First-principles data

With r2SCAN+rVV10, we obtain for a (001) slab of MgScNi (space group #63) (d$_{slab}$ = 7.5 Å) a work function φ of 3.70 eV.

Calculations on a (110) slab of Pd$_{4}$Cu (space group #139) (d$_{slab}$ = 3.9 Å) with HSE06 yield a work function φ of 4.96 eV.

Calculations on the (110) surface of Al (space group I4/mmm) (10.0 Å film) with r2SCAN yield a work function φ of 4.39 eV. In the lab, Al (fcc, Fm-3m) shows a work function of 4.28 eV ((110) face).

With HSE06, we obtain for a (110) film of Zr$_{3}$RuO (thickness t ≈ 9 Å (ordered-cell indices), Ti substitution at the outermost Zr sites) (remark: doubtful: this k-mesh is coarse for a metal) a work function φ of 3.31 eV.

With LDA, we obtain for a (100) slab of VSiSb (space group #129) (d$_{slab}$ = 5.3 Å) a work function φ of 4.75 eV.

With r2SCAN-L, we obtain for a (110) slab of Sc$_{5}$Ru$_{4}$Au (space group #123) (d$_{slab}$ = 4.5 Å) a work function φ of 3.33 eV.

Calculations on a (100) slab of Co$_{3}$Ni (space group #139) (d$_{slab}$ = 3.5 Å) with r2SCAN yield a work function φ of 4.54 eV.

Calculations on a (001) slab of BaPdIn (space group #12) (d$_{slab}$ = 22.8 Å) with r2SCAN yield a work function φ of 2.22 eV.